Calculated properties

orthorhombic Ca3In2As4 (Pnnm), -1.5% isotropic strain within the (010) plane; PBEsol (remark: doubtful: the gap is so narrow that the bands may be inverted); hole effective mass (harmonic mean over directions): 0.079 m_e
hexagonal scandium(III) nitride (ScN) (P63/mmc), +0.75% isotropic strain within the (0001) plane; GLLB-SC; hole effective mass (harmonic mean over directions): 0.390 m_e
In2GaAlO6 (Cm), +4.5% shear strain between [001] and [010]; PBEsol (remark: doubtful); hole effective mass (harmonic mean over directions): 1.905 m_e
LiMgAlF6 (P312); PBEsol (remark: doubtful); hole effective mass (harmonic mean over directions): 2.323 m_e